O diffusion along the Σ19 (331)[1-10] symmetric tilt grain boundary in fcc Cu / RPBE (remark: the same calculation in r2SCAN missed its lab check) / ΔE_sub of O relative to the most stable O state there 0.39 eV / relative energy of interstitial O, referenced to the most stable O state there 0.00 eV